Simulation summary

At the hybrid DFT (HSE06) level, Nb₃Te (Pm3̄n, #223) (remark: doubtful: it includes the strain energy of another functional's geometry) shows a formation energy per atom of -0.31 eV atom⁻¹.